Computed values

LiPOS (P3m1) was studied in PET-OMat-S (machine-learned potential) (remark: without LO-TO splitting), where its highest zone-center phonon equals 531 cm-1.